DFT results

Within PBEsol, SrPbO2 (Pmc21) (remark: doubtful: it includes the strain energy of another functional's geometry) is found to have a ΔE<sub>mix</sub> vs. Pbcm PbO and Pbcm SrO of 8.726 meV atom⁻¹.